First-principles data

Hf4Ir3Cu (Pmm2), 193Ir Mössbauer spectrum; r²SCAN; mean isomer shift δ with respect to metallic iridium: 1.67 mm/s
SnIr4Si3 (Pm), 193Ir Mössbauer spectrum; r²SCAN; mean isomer shift δ with respect to metallic iridium: -0.31 mm/s
Ir8La3Sr (R3m), 193Ir Mössbauer spectrum; r²SCAN; mean isomer shift δ with respect to metallic iridium: 1.09 mm/s
Ir9FeW2 (P4/mmm), 193Ir Mössbauer spectrum; r²SCAN; mean isomer shift δ with respect to metallic iridium: 0.39 mm/s
InIr4Sr2Sb3 (P-4m2), 193Ir Mössbauer spectrum; r²SCAN; mean isomer shift δ with respect to metallic iridium: -0.57 mm/s
Ir5Nb4Sb5 (I-4), 193Ir Mössbauer spectrum; r²SCAN; mean isomer shift δ with respect to metallic iridium: 0.59 mm/s
Ir9Ta2Zr (P4/mmm), 193Ir Mössbauer spectrum; r²SCAN; mean isomer shift δ with respect to metallic iridium: 0.53 mm/s
AlIr6Cr5 (Immm), 193Ir Mössbauer spectrum; r²SCAN; mean isomer shift δ with respect to metallic iridium: 0.82 mm/s
InIr5Ti4 (P4/mmm), 193Ir Mössbauer spectrum; r²SCAN; mean isomer shift δ with respect to metallic iridium: 0.93 mm/s
Ca2MgIr4P3 (P-4m2), 193Ir Mössbauer spectrum; r²SCAN; mean isomer shift δ with respect to metallic iridium: 0.14 mm/s
Ir3RhGe4 (Pm), 193Ir Mössbauer spectrum; r²SCAN; mean isomer shift δ with respect to metallic iridium: -0.63 mm/s
Ir5VZr6 (Cmmm), 193Ir Mössbauer spectrum; r²SCAN; mean isomer shift δ with respect to metallic iridium: 1.61 mm/s
Ga3Ir4ZrCa2 (P-4m2), 193Ir Mössbauer spectrum; r²SCAN; mean isomer shift δ with respect to metallic iridium: 0.77 mm/s
Co4NiIr3 (C2/m), 193Ir Mössbauer spectrum; r²SCAN; mean isomer shift δ with respect to metallic iridium: 0.52 mm/s
Ir3ScLa2Ge4 (P-4m2), 193Ir Mössbauer spectrum; r²SCAN; mean isomer shift δ with respect to metallic iridium: 0.36 mm/s
Ir3Cr2B5 (Imm2), 193Ir Mössbauer spectrum; r²SCAN; mean isomer shift δ with respect to metallic iridium: 0.33 mm/s
ZnIr5Fe4 (P4/mmm), 193Ir Mössbauer spectrum; r²SCAN; mean isomer shift δ with respect to metallic iridium: -0.12 mm/s
ZrTiIr2 (Cmcm), 193Ir Mössbauer spectrum; r²SCAN; mean isomer shift δ with respect to metallic iridium: 1.52 mm/s
Ir3Co (I4/mmm), 193Ir Mössbauer spectrum; r²SCAN; mean isomer shift δ with respect to metallic iridium: 0.34 mm/s
IrAg3F8 (C2), 193Ir Mössbauer spectrum; r²SCAN; mean isomer shift δ with respect to metallic iridium: -1.42 mm/s
Ga8Ir3Er3 (Immm), 193Ir Mössbauer spectrum; r²SCAN; mean isomer shift δ with respect to metallic iridium: -0.22 mm/s
Ir2CeSi (I41/amd), 193Ir Mössbauer spectrum; r²SCAN; mean isomer shift δ with respect to metallic iridium: 1.07 mm/s
Ti3RhIr2 (Cmmm), 193Ir Mössbauer spectrum; r²SCAN; mean isomer shift δ with respect to metallic iridium: 1.42 mm/s
Ir4RaS8 (C2/m), 193Ir Mössbauer spectrum; r²SCAN; mean isomer shift δ with respect to metallic iridium: -0.50 mm/s